DFT results

r2SCAN+rVV10 predicts that Ho3SnSe2 (Immm) has a ΔHf of -1.69 eV atom⁻¹. HSEsol gives Ga8Be15MgCu8Te32 (P-4) a ΔHf of -0.45 eV atom⁻¹. r²SCAN predicts that Ti2MoAu (P4/mmm) has a ΔHf of -0.37 eV atom⁻¹. r²SCAN gives Al5Co2Ti2Zr2 (P2/m) a ΔHf of -0.40 eV atom⁻¹. r²SCAN gives Ag4Pd3 (Immm) a ΔHf of -0.07 eV atom⁻¹. r²SCAN predicts that Ni47VGe16 (I4/mmm) has a ΔHf of -0.24 eV atom⁻¹. r2SCAN+rVV10 gives MoHfO4 (Cmmm) a ΔHf of -2.90 eV atom⁻¹. r2SCAN+rVV10 predicts that Ca6N2Te3 (R-3c) has a ΔHf of -1.58 eV atom⁻¹.